| compound | symmetry | case | theory | remark | result |
|---|---|---|---|---|---|
| hexagonal Sr4Pd5Zn3 | P-6m2, #187 | Au atom occupying a Pd lattice site (Au_Pd) (site 2 of 4), 1 in every 15 substituted | r2SCAN meta-GGA | - | density of states within about 0.4 eV of the Fermi level 0.392 states/eV per atom |
| monoclinic ZrSn2PtS8 | C2/m, #12 | - | r2SCAN+SOC | - | calculated widest gap near the Fermi level 0.898 eV; calculated gap between filled and empty levels 0.898 eV |
| KNaCu2S2 | Imm2 | - | HSE06 hybrid DFT | - | calculated band gap 1.41 eV |
| Ga3BN2As2 | Cm | neutral Ga vacancy (site 3 of 3), 32-atom cell, from the pure elements | DFT-LDA | doubtful: it includes the strain energy of another functional's geometry | formation energy 1.08 eV |